Computed values

| compound | case | method | Re-F distance at the transition state (a bond that the reaction forms) [Å] | Re-F distance at the transition state (a bond that the reaction breaks, shorter of two) [Å] | Re-F distance at the transition state (a bond that the reaction breaks, longer of two) [Å] | lower bound on the transition state's imaginary frequency [cm-1] |
|---|---|---|---|---|---|---|
| Re(0001) + 1.0 F nm⁻² (terrace) | etch step *ReF2 + *F → ReF3(g) (the Re is an adatom, and takes F from the terrace), 1.05 nm² cell | r2SCAN+rVV10 | 2.82 | 3.40 | 3.41 | 134 |